DFT results

We ran HSE06 on LiFeF₆ in #149 and found that its computed bandgap energy is 4.01 eV.